Task: estimate the PET-MAD-S 1.6+D3(BJ) (machine-learned potential) result for BiLiNa2 (P63/mmc).
Answer: min. optical phonon freq. at Γ (imag. as negative) 42.41 cm^-1

Task: estimate the r²SCAN result for ZrNi2Si2 (I4/mmm) (+2.4% biaxial strain in the (001) plane, other dimensions held).
Answer: mean density of states in a window of roughly ±0.2 eV centred on E_F 0.530 states/eV per atom, elastic strain energy 17.91 meV atom⁻¹ and average in-plane stress (tensile positive) 8.364 GPa

Q: What does SOGGA give for BaGaOSr2 (P4/mmm)?
A: The min. optical phonon freq. at Γ (imag. as negative) is 54.88 cm^-1.

Q: What does HSE06 give for Sr6Ca2N4Se (R3m) (+1.6% biaxial strain in the (0001) plane, other dimensions held)?
A: The calculated VBM–CBM gap is 0.77 eV.

Q: What does GGA-PBEsol give for F4K2Pt (P4/mmm)?
A: The atomic volume is 18.1 Å³ per atom.

Q: What does PET-MAD-S 1.6 (machine-learned potential) give for Ga2GeMgN4 (Pmm2)?
A: The enthalpy of formation is -0.64 eV atom⁻¹.

Task: estimate the rVV10 result for NiO8Re2 (P-3m1).
Answer: net magnetization 0.18 μ_B/atom

Q: What does GGA-PBEsol give for KMg4As3 (R-3m)?
A: The Debye temperature Θ_D from the average sound velocity is 327.4 K.

Q: What does MACE-MPA-0+D3(BJ) (machine-learned potential) give for HfSnS4 (P3m1) (-1.5% biaxial strain in the (0001) plane)?
A: The atomic volume is 21.4 Å³ per atom.

Task: estimate the PBEsol+U result for MgO3Zn2 (I-4m2) (+2% biaxial strain in the (001) plane, other dimensions held).
Answer: elastic strain energy 7.551 meV atom⁻¹ and average in-plane stress (tensile positive) 5.461 GPa

Q: What does HSE06 give for ordered La3PSe1.5S0.5 (C2)?
A: The calculated VBM–CBM gap is 0.00 eV.

Task: estimate the BEEF-vdW result for O4SiTi (P2/c).
Answer: enthalpy of formation -2.79 eV atom⁻¹